Simulation summary

Q: What does HSE06 give for YSc2Ga3N6 in P-3m1?
A: The theoretical smallest direct gap is 1.879 eV.

Q: What does r2SCAN give for CdAgCsSe2 in Cmme?
A: The static dielectric constant is 10.